DFT results

Ca1 O6 Ta1 V1 (Cm) by DFT (PBEsol) => frequency of the highest optical mode at Γ in the computed cell 889.7 cm^-1
O5 V2 (P-1), under 6 GPa pressure by DFT (PBEsol) => frequency of the highest optical mode at Γ in the computed cell 968.9 cm^-1
RuHCl6 (C2/m), at 2 GPa by rVV10 => frequency of the highest optical mode at Γ in the computed cell 962.0 cm^-1, maximum local spin moment 1.508 μ_B
Al2 In2 N1 P3 (Cm) by r2SCAN meta-GGA => frequency of the highest optical mode at Γ in the computed cell 493.3 cm^-1, E<sub>mix</sub> (ref. In<sub>4</sub>NP<sub>3</sub> and Al<sub>4</sub>NP<sub>3</sub>, both Cm) 52.15 meV per atom
MnGa2S2O2 (C2) by DFT-LDA (remark: not the ground state) => frequency of the highest optical mode at Γ in the computed cell 604.0 cm^-1, maximum local spin moment 4.639 μ_B, E<sub>mix</sub> (ref. MnGa<sub>2</sub>S<sub>4</sub> and MnGa<sub>2</sub>O<sub>4</sub>, both I-4) 30.58 meV per atom
S1 Se3 (P1) by DFT-LDA (remark: doubtful: it relaxed to a cell whose proportions differ from the given one's by over 8%) => frequency of the highest optical mode at Γ in the computed cell 387.8 cm^-1
ordered Zn<sub>0.5</sub>Cd<sub>0.5</sub>Te (P-4m2) by r2SCAN meta-GGA => frequency of the highest optical mode at Γ in the computed cell 168.1 cm^-1, E<sub>mix</sub> (ref. CdTe and ZnTe, both F-43m) 12.77 meV per atom
Br2 Ca1 Cl4 Pb2 (Cm) by r2SCAN+rVV10 => frequency of the highest optical mode at Γ in the computed cell 245.5 cm^-1, E<sub>mix</sub> (ref. CaPb<sub>2</sub>Br<sub>6</sub> and CaPb<sub>2</sub>Cl<sub>6</sub>, both C2/m) 1.427 meV per atom
Br2 Cl1 I3 Rb2 Zr1 (Cm) by HSE06 hybrid DFT => frequency of the highest optical mode at Γ in the computed cell 298.8 cm^-1
Cu2 Ga1 In1 Se4 (I-42m) by PET-OMat-S (machine-learned potential) => frequency of the highest optical mode at Γ in the computed cell 234.1 cm^-1
Cu4Ta3NbO12 (C2) by r2SCAN meta-GGA => frequency of the highest optical mode at Γ in the computed cell 915.8 cm^-1, E<sub>mix</sub> (ref. CuNbO<sub>3</sub> and CuTaO<sub>3</sub>, both C2/m) 1.338 meV per atom
Mo1 O4 Pb1 (P2<sub>1</sub>3) by r2SCAN meta-GGA => frequency of the highest optical mode at Γ in the computed cell 933.9 cm^-1